{"formula": "thermal atomic layer deposition of CoSi2 from Co(CH2CHCH2)(CO)3, followed by SiHCl3 and then H2, on the Si-terminated CoSi2(111) surface", "case": "doses: 10 Pa for 2 s then 100 Pa for 10 s then 100 Pa for 10 s, with 5 s purges", "xc": "a mean-field microkinetic model on optB88-vdW//rev-vdW-DF2 (worse than guessing on published processes)", "remark": "this model missed its lab check; growth from the precursor alone may be false; the model has no sink for the precursor's carbon, so any that stays limits growth; saturation is unsure, as dense layers rebuild the surface; unlimited, CVD-like growth from an endless supply of gas, off the film's composition, with solid C favoured", "net Co loading per cycle at T = 400 °C [atoms/nm²]": 14}
{"formula": "thermal AB-cycle ALD of CoSi (A = CoH(PF3)4, B = SiH2Cl2) on Co/Si-terminated CoSi(100)", "case": "doses: 10 Pa for 2 s then 100 Pa for 10 s, with 5 s purges", "xc": "a mean-field microkinetic model on r2SCAN+rVV10//rev-vdW-DF2 (worse than guessing on published processes)", "remark": "this model missed its lab check; growth from the precursor alone may be false; some by-products' volatility is assumed; the slab's lower magnetic state isn't used; no growth of CoSi; that may be false, as this functional puts deposition too far uphill", "net Co loading per cycle at T = 100 °C [atoms/nm²]": 0.00, "net Si loading per cycle at T = 100 °C [atoms/nm²]": 0.00, "net Co loading per cycle at T = 200 °C [atoms/nm²]": 0.00, "net Si loading per cycle at T = 200 °C [atoms/nm²]": 0.00}
{"formula": "Co(CH2CHCH2)(CO)3 + 1,3-CHD thermal ALD of Co on an Co(0001) substrate", "case": "doses: 10 Pa for 2 s then 100 Pa for 10 s, with 5 s purges, chd: 1,3-cyclohexadiene", "xc": "a mean-field microkinetic model on RPBE//rev-vdW-DF2 (worse than guessing on published processes)", "remark": "this model missed its lab check; the model has no sink for the precursor's carbon, so any that stays limits growth; saturation is unsure, as dense layers rebuild the surface; no growth of Co, with solid C favoured; that may be false, as this functional puts deposition too far uphill", "net Co loading per cycle at T = 100 °C [atoms/nm²]": 0.025, "net Co loading per cycle at T = 200 °C [atoms/nm²]": 0.00, "net Co loading per cycle at T = 300 °C [atoms/nm²]": 0.00, "net Co loading per cycle at T = 400 °C [atoms/nm²]": 0.051}